First-principles data

## a free-standing (111) film of 4 cation layers cut from brookite (Pbca) TiO2, indexed on a 9.2 × 5.4 × 5.1 Å cell, with 4 HF taken up on each face per 74 Å² cell
r2SCAN+rVV10 results
remark: not checked against measurements
avg. bond length of surface F (bound to 1 cation): 1.80 Å
average Bader charge of surface F bonded to 1 cation: -0.65 e
mean cation–F bond length for 2-coordinate F at the surface: 2.01 Å
⟨q_Bader⟩ of surface F_2c: -0.73 e
mean cation–O bond length for 2-coordinate O at the surface: 1.83 Å
⟨q_Bader⟩ of surface O_2c: -1.08 e

## a free-standing (111) film of 5 cation layers cut from non-polar orthorhombic (Pbcn) Hf0.5Zr0.5O2, indexed on a 4.9 × 5.7 × 5.2 Å cell, Hf and Zr in alternate planes, with 1 HF taken up on each face per 48 Å² cell
r2SCAN+rVV10 results
remark: not checked against measurements; it may have no barrier to the lower form; sensitive to the arrangement of H; only metastable
mean bond length of F bound to 1 cation (at the face with the lower vacuum level): 1.96 Å
mean Bader charge of F bound to 1 cation (at the face with the lower vacuum level): -0.73 e
average bond length of 2-fold coordinated O at the surface with the lower vacuum level: 1.97 Å
average net charge from Bader partitioning for oxygen bonded to 2 cations at the surface with the lower vacuum energy level: -1.25 e
average bond length of 3-fold coordinated O at the surface with the lower vacuum level: 2.12 Å
average net charge from Bader partitioning for oxygen bonded to 3 cations at the surface with the lower vacuum energy level: -1.35 e